At the r2SCAN meta-GGA level, the point defect Bᵢ in c-boron nitride (charge -1, Cs but nearly C2v symmetry, local vibrational mode: the highest of 3, mainly a stretch of N-B) shows a harmonic wavenumber of 1701 cm-1, a harmonic wavenumber ν̃ after ¹¹B → ¹⁰B isotope substitution of the defect boron atom of 1744 cm-1 and a harmonic vibrational frequency with one ¹⁴N atom 1.32 Å from the defect's B replaced by ¹⁵N of 1675 cm-1.
According to HSE06 hybrid DFT, Ge_Si-Siᵢ in c-elemental silicon (net spin 1 μB at charge +1 and 0 μB at charge 0, in a metastable form at charge +1) (remark: it has rearranged away from the named sites; one charge is never the lowest (negative U)) has a (0/+) charge transition level above the VBM of 0.29 eV and a (0/+) charge transition level below the CBM of 0.84 eV.
At the DD-RSH-CAM level, the point defect F_As in ordered In₀.₂₅Al₀.₇₅As in P-43m (an ordered alloy) (remark: a charge may not be stable) shows a (2-/0) charge transition level above the VBM of 2.01 eV and a (2-/0) charge transition level below the CBM of 0.25 eV.
At the TASK level, near-interfacial V_O with a neighboring 2 O → 2 N substitution in the a-SiO₂/a-InGaZnO₄ stack (model 2) (6.6 Å into the amorphous InGaZnO4 from interface 1) (remark: one site in one model; a metastable level in HSE06; the glass itself may hold the carrier; involves a charge at which two N have bonded as N2 or its anion; includes a wider rearrangement of the stack; an unsure charge correction; the same calculation in HSE06 missed its lab check) shows an ε(+4/+3) − E_VBM, a-InGaZnO₄ of 1.85 eV.
According to PBEsol on HSE06 geometries, Cl_O-Fe_Ga in monoclinic gallium sesquioxide (charge +1, spin 5/2, on the O site with 3 Ga at a mean 1.91 Å and the Ga site with 6 O at a mean 2.00 Å, about C1 symmetry, nucleus: O with 2 Ga at 1.84 to 1.85 Å and 1 Fe at 1.93 Å, 1.93 Å from the atom with the most spin) has a ¹⁷O isotropic hyperfine coupling constant of -16.2 MHz, an electron–nuclear dipolar coupling constant T for ¹⁷O (A∥ = A_iso + 2T) of 2.10 MHz, a ¹⁷O quadrupolar coupling constant C_Q of 5.12 MHz and a net unpaired spin inside the atomic Voronoi polyhedron of 0.174 electrons.
According to r2SCAN meta-GGA, Ir substituting for Ti at the I2 intrinsic stacking fault on (0001) in titanium (Ti) in P6₃/mmc (remark: this method probably overstates the magnetism) has a m_Ir at the fault-plane nearest site of 0.00 μ_B.
According to rev-vdW-DF2, the reaction IrCp(CO)2* → Ir(CO)2* + (Cp)* on Ir(100) (remark: it probably has a faster way to split) has a length of the breaking Ir-C bond in the transition state of 3.46 angstrom, an imaginary frequency of the transition state (magnitude, rigid slab) of 31 cm-1, a net Bader charge on the adsorbate in the activated complex of -0.33 e and a ZPE correction to the forward barrier of -0.01 eV.
At the B3LYP-D4/C-PCM level, the third intermediate in the aqueous cleavage of the B-N bond of B(NH2)(OH)-NHB(NH2)2 (a cluster model of boron nitride) by water (3 further explicit waters, in pure water, associative path; at this point: adduct) shows a boron–nitrogen separation along the bond to the leaving group of 1.620 angstrom.
At the RPBE on r²SCAN geometries level, Sc migration by the vacancy mechanism in Ti3SiC2 in P63/mmc (on Si's site, paired with a vacancy of Si) (remark: the same calculation in r2SCAN missed its lab check) shows an activation energy for diffusion with a frozen-in vacancy concentration of 0.95 eV.
At the r²SCAN on HSE06 geometries level, Mg_Al-Zn_Al in wurtzite aluminium nitride (charge -1, spin 1/2, about Cs symmetry, nucleus: N with 3 Al at 1.85 to 1.86 Å and 1 Mg at 2.07 Å, 3.15 Å from the atom with the most spin) shows a quadrupolar coupling constant C_Q for nitrogen-14 of -0.31 MHz and a net unpaired spin inside the atomic Voronoi polyhedron of 0.068 electrons.
According to harmonic transition-state theory on RPBE//rev-vdW-DF2, the reaction Ru(dmbd)(CO)3* → Ru(dmbd)(CO)2* + CO* on Al-terminated RuAl(100) precovered with 16.1 H per nm² (1.61 nm² cell, dmbd: 2,3-dimethylbutadiene) (remark: the barrier may be too high, as the path starts above the reactants' lowest state; the saddle has no imaginary mode on a rigid slab; may be too fast, as any rise to the separated fragments isn't counted) has a log10 k_fwd (s⁻¹) at 200 °C of 4.6, a log10 k_fwd (s⁻¹) at 300 °C of 6.0, a log10 k_fwd (s⁻¹) at 400 °C of 7.0 and a log₁₀ of the reaction probability per gas-surface collision at 300 °C, without blocking by the layer of -12.6.
According to GGA-PBEsol, the band of the bend of OH bonded to Ga (the higher in wavenumber of 2 such; one mode per cell) at the reacting site after the step O-H* + O-AlMe2* → (O)2AlMe* + CH4 (earlier: AlMe3 monomer binds at O-H and loses Me as CH4) on amorphous InGaZnO4 with 6.9 OH per nm² (1.2 nm² cell) (remark: such values missed their lab check in r2SCAN+rVV10; one small patch, and a learned potential made the glass; another conformer than in r2SCAN+rVV10; the product may have lower forms) has a harmonic wavenumber of 1032 cm-1.